First-principles data

- monoclinic V<sub>3</sub>Se<sub>4</sub> (C2/m, monoclinic), nonmagnetic calculation: vdW-DF-cx (remark: doubtful: it includes the strain energy of another functional's geometry) energy relative to the solution obtained from ferromagnetic initial spins 94.71 meV per V atom
- rhombohedral GaBAsSb (R3m, rhombohedral): PET-OMat-S (machine-learned potential) lowest zone-centre optic mode frequency (negative when imaginary) 66.43 cm⁻¹
- cubic Lu<sub>12</sub>Ni<sub>6</sub>In (Im-3, cubic): PBE maximum site-projected spin moment 0.000 μ_B
- PdNiB (Pmn21): WC formation energy -0.18 eV atom⁻¹